Calculations on B<sub>6</sub>Dy<sub>5</sub>O<sub>18</sub>Tc [P-1] with DFT-r2SCAN (remark: 4f moments left out; the magnetic order is undecided) yield a magnetic moment per atom of 0.07 μB/atom.
With r²SCAN+rVV10, we obtain for CsHfReN4 [P63] a modulus of elasticity in shear of 24 GPa and a Young modulus of 59 GPa.
With DFT-r2SCAN, we obtain for a NaSbSr(11-21) slab [P-62m] (remark: may be polar) a surface energy σ of 0.60 J/m2.
With r²SCAN with the RPA's correction, we obtain for a neutral vacancy on the platinum sublattice in PtRh [R-3m] a V_Pt formation energy (RPA-corrected) of 1.34 eV.
Calculations on Si<sub>3</sub>C<sub>3</sub>H [R-3m] with r²SCAN+rVV10 yield a density of 2.81 g/cm^3, an energy relative to competing phases of 48 meV atom⁻¹ and an E<sub>coh</sub> per atom of 5.95 eV per atom.
Calculations on HfIr<sub>4</sub>O<sub>24</sub>Sr<sub>8</sub>Ta<sub>3</sub> [P-1] with DFT-r2SCAN (remark: the magnetic order is undecided) yield a magnetic moment per atom of 0.03 μB/atom.
Calculations on Ag2ZnSiO4 [Pc] with DFT-r2SCAN yield a density of 5.97 g/cm^3, an energy relative to competing phases of 15 meV atom⁻¹ and an E<sub>coh</sub> per atom of 4.49 eV per atom.
Calculations on a cubic Laves phase Co<sub>2</sub>Hf(211) slab with DFT-r2SCAN yield a surface energy σ of 2.61 J/m2.
With r²SCAN+rVV10, we obtain for AlAsGaNaTe<sub>2</sub> [Pmm2] a density of 4.54 g/cm^3, an energy relative to competing phases of 66 meV atom⁻¹ and an E<sub>coh</sub> per atom of 3.28 eV per atom.
Calculations on Ge<sub>2</sub>S<sub>3</sub> [R-3] with optB86b-vdW yield a magnetic moment per atom of 0.00 μB/atom.
Calculations on Ta3PdGa2C [Fd-3m] with DFT-r2SCAN yield a density of 13.18 g/cm^3, an energy relative to competing phases of -22 meV atom⁻¹, an E<sub>coh</sub> per atom of 6.51 eV per atom and an electronic density of states at the Fermi level N(E<sub>F</sub>) of 0.40 per eV per atom.
With DFT-r2SCAN, we obtain for a CuLuSe<sub>3</sub>Zn(11-20) slab [R3m] a surface energy σ of 0.58 J/m2.
With r²SCAN+rVV10, we obtain for K2Ti3Sb2Te2 [P-3m1] (orbitals: K Sb Te Ti) a proportion of titanium d states in the Fermi-level density of states of the isolated monolayer of 65 %.
Calculations on NiO<sub>6</sub>V<sub>2</sub> [C2/m] with r²SCAN+U yield a density of 4.29 g/cm^3 and an energy relative to competing phases of 11 meV atom⁻¹.
Calculations on AlZn7Cu16PrGe7S32 [#8] with B3LYP yield a formation enthalpy of -0.67 eV per atom.
With DFT-r2SCAN, we obtain for LiSc<sub>4</sub>Zn<sub>3</sub> [I4/mmm] a bulk elastic modulus of 70 GPa.